Computed values

| crystal | symmetry | case | functional | ionization energy [eV] |
|---|---|---|---|---|
| SrZnSe$_2$ (101) | Pnma, orthorhombic | - | r2SCAN | 4.85 |
| Li$_3$AlAs$_2$ (221) | Cmce, orthorhombic | - | r2SCAN | 4.07 |
| RhSnCl5 | P212121 | (110) surface | r2SCAN | 7.21 |
| BaCu$_7$HgIn$_7$O$_{16}$ (120) | C2/m, monoclinic | - | r2SCAN | 4.53 |